Calculated properties

With r²SCAN+rVV10, we obtain for a free-standing (112) film of 8 cation layers cut from tetragonal (P42/nmc) Hf0.5Zr0.5O2 (indexed on a 3.6 × 3.6 × 5.2 Å cell, Hf and Zr in alternate planes, with 1 NH3 taken up on each face per 37 Å² cell) (remark: the same calculation in HSE06 missed its lab check; it may have no barrier to the lower form; sensitive to the arrangement of H; only metastable; the k-mesh can miss a band edge) an ionisation energy (from the bulk band edge, face with the higher vacuum level) of 7.38 eV and an ionisation energy (from the bulk band edge, face with the lower vacuum level) of 7.25 eV.